First-principles data

Compound, Space group, Method, E_form [eV/atom], measured
Ge2Cd2SeTe3, "Pmmm, No. 47", PET-OMat-S (machine-learned potential), -0.2, -
BiZn2, "I4_1/amd, No. 141", PET-MAD-S 1.6 (machine-learned potential), 0.2, -
high quartz (silica), -, SevenNet-l3i5+D3(BJ) (machine-learned potential), -2.8, SiO2 (phase not stated): formation enthalpy -910.9 kJ/mol (298 K)
InAlAsCl, R3m, optB88-vdW, -0.6, -